Calculated properties

According to r2SCAN+rVV10//rev-vdW-DF2, N2H4* → NH2NH* + H* on Ru(10-15) already carrying 8.9 × 10¹⁴ O adatoms/cm² (1.35 nm² of surface per periodic cell) (remark: not checked against measurements; the layer rearranges into a higher form than its reference, and a lower one may exist; the search may have missed a lower arrangement of the layer) has a reaction energy (each species adsorbed separately) of 0.70 eV.